Calculated properties

- ScF<sub>3</sub>(100) surface at a six-coordinate site, reaction Sc(HCOO)2* + F* + HCOOH(g) → Sc(HCOO)3* + HF(g) at a top Sc atom (originally bonded to 6 F), 1.62 nm² surface cell: r²SCAN+rVV10 (remark: not checked against measurements; a state may be metastable) reaction energy of the ligand's uptake 0.09 eV